SeTe5Zn6 (space group P3m1) was studied in HSE06@PBE, where its theoretical band gap E_g equals 1.60 eV.
In experiments on unstrained B2Mo (phase not stated), the band gap is 0 eV (a metal, no gap). B2Mo (space group P63/mmc) ((11-20) biaxial strain, ε = +3%) was studied in DFT-PBE, where its theoretical band gap E_g equals 0.00 eV.
Within rev-vdW-DF2, Ni5PdSn2 (space group Pmm2) (strained +6.75% in shear between [100] and [010]) is found to have a theoretical band gap E_g of 0.00 eV.
CdO2Sn (space group P4mm) (with the lattice vectors of SnZnO2) was studied in DFT (r2SCAN), where its theoretical band gap E_g equals 0.00 eV.
Within HSEsol, Sn3SiO8 (space group Pmmm) is found to have a theoretical band gap E_g of 2.49 eV.
Within hybrid DFT (HSE06), HfCSi4N8 (space group Pm) is found to have a theoretical band gap E_g of 3.09 eV.
Within DFT-PBE, PtFe5 (space group Cmmm) is found to have a theoretical band gap E_g of 0.00 eV.
Al2LaLuO6 (space group I-42m) (pressure: 1.5 GPa) was studied in HSE06+D3(BJ)-ATM, where its theoretical band gap E_g equals 5.37 eV.
SnGe3Si12 (space group Cm) was studied in GFN1-xTB (tight binding), where its theoretical band gap E_g equals 0.19 eV.
Within SCAN, Li2AuSn (space group F-43m) is found to have a theoretical band gap E_g of 0.00 eV.
As measured, unstrained In2O3 (Ia-3) has a band gap of 2.8 eV (indirect). Within HSE06@PBE, In2O3 (space group Pbcn) (strained +4.5% in shear between [010] and [100]) is found to have a theoretical band gap E_g of 2.14 eV.
Within HSE06@PBE, LiO6RbTa2 (space group Pmm2) (+1% [100] uniaxial strain) is found to have a theoretical band gap E_g of 3.96 eV.